Hf5Si3 [P63/mcm], Pb substituting for Si, 1 in 12; PBEsol; average DOS within approximately ±0.4 eV of the Fermi level 0.502 states/eV per atom
Zn2Au3Sr [P6/mmm], substitutional lithium on the zinc site, dopant: Li, 16.7%; PBEsol; average DOS within approximately ±0.4 eV of the Fermi level 0.409 states/eV per atom
ZrHf3O [P1], neutral oxygen self-interstitial, supercell size: 30 atoms; HSE06; average DOS within approximately ±0.4 eV of the Fermi level 0.389 states/eV per atom
WTa4C2N3 [P3m1], substitutional vanadium on the tantalum site (site 2 of 4), sublattice concentration 1/16; HSE06; average DOS within approximately ±0.4 eV of the Fermi level 0.232 states/eV per atom
MgRhSb [F-43m], In substituting for Mg, 1 in 8; r2SCAN; average DOS within approximately ±0.4 eV of the Fermi level 0.554 states/eV per atom
Al5NiLa3 [P31m], neutral vacant aluminum site (6-fold site), supercell size: 27 atoms; HLE17; average DOS within approximately ±0.4 eV of the Fermi level 1.069 states/eV per atom
CuNb2Se6, S substituting for Se (site 2 of 3) in a sheet, 1 in 18; r²SCAN+rVV10; average DOS within approximately ±0.4 eV of the Fermi level 0.346 states/eV per atom
RhIrTiMg [F-43m]; HSE06; average DOS within approximately ±0.4 eV of the Fermi level 0.108 states/eV per atom
NiRuSc2 [Fm-3m], substitutional zirconium on the scandium site, sublattice concentration 1/16; PBEsol; average DOS within approximately ±0.4 eV of the Fermi level 0.469 states/eV per atom
Sn3InTi12 [Pmmm], neutral vacant tin site (site 1 of 2), supercell size: 32 atoms; r²SCAN+SOC; average DOS within approximately ±0.4 eV of the Fermi level 1.474 states/eV per atom
Ca2YAu2AgIn3 [Cm], Hf substituting for Ca, 1 in 6; r²SCAN+SOC; average DOS within approximately ±0.4 eV of the Fermi level 0.421 states/eV per atom
MnAl (manganese aluminum) [Pm-3m]; LDA; average DOS within approximately ±0.4 eV of the Fermi level 1.169 states/eV per atom; spin polarization near the Fermi level -65.54 %; largest atomic spin magnetic moment 1.864 μB [lab value: MnAl (τ, P4/mmm): ordered moment = 1.94 μB (for Mn)]
Al3Ti8 [C2/m], neutral vacant titanium site (site 1 of 4), supercell size: 33 atoms; HSE06; average DOS within approximately ±0.4 eV of the Fermi level 0.684 states/eV per atom
Al8Mo3 [C2/m], substitutional iron on the molybdenum site (12-fold site), sublattice concentration 1/9; PBEsol; average DOS within approximately ±0.4 eV of the Fermi level 0.227 states/eV per atom; spin polarization near the Fermi level 1.29 %; total spin magnetic moment of the cell 1.911 μB; largest atomic spin magnetic moment 1.739 μB
Nb6PtAl [Pm-3], neutral Nb-on-Al antisite, 32-atom cell; HSE06; average DOS within approximately ±0.4 eV of the Fermi level 0.899 states/eV per atom
β-tungsten monoboride [Cmcm]; mBEEF; average DOS within approximately ±0.4 eV of the Fermi level 0.371 states/eV per atom
Cd4Pt2Sr [P42/mnm], substitutional nickel on the platinum site, sublattice concentration 1/8; HISS; average DOS within approximately ±0.4 eV of the Fermi level 0.303 states/eV per atom
Ag2Pd9Sc [P4/mmm], neutral silver-on-palladium antisite (site 1 of 4), supercell size: 24 atoms; PBEsol; average DOS within approximately ±0.4 eV of the Fermi level 0.779 states/eV per atom
Co2MgP2 [I4/mmm], substitutional palladium on the cobalt site, sublattice concentration 1/10; r²SCAN+rVV10; average DOS within approximately ±0.4 eV of the Fermi level 0.548 states/eV per atom
HfWSi [Pnma], Zr substituting for Hf, 1 in 8; BEEF-vdW; average DOS within approximately ±0.4 eV of the Fermi level 0.403 states/eV per atom
Ti3Te [P1]; r²SCAN+SOC; average DOS within approximately ±0.4 eV of the Fermi level 0.814 states/eV per atom
GaCo4Ge3 [R3], substitutional nickel on the cobalt site (next to 6 Co, 1 Ga and 6 Ge), sublattice concentration 1/16; r2SCAN; average DOS within approximately ±0.4 eV of the Fermi level 0.407 states/eV per atom; spin polarization near the Fermi level -17.76 %; total spin magnetic moment of the cell 8.956 μB; largest atomic spin magnetic moment 0.884 μB
SnGe9 [Imm2], neutral vacant germanium site (site 5 of 5), supercell size: 30 atoms; GFN1-xTB (tight binding); average DOS within approximately ±0.4 eV of the Fermi level 0.327 states/eV per atom
Mo7Ti [R-3m], neutral vacant titanium site, supercell size: 32 atoms; HSEsol; average DOS within approximately ±0.4 eV of the Fermi level 0.515 states/eV per atom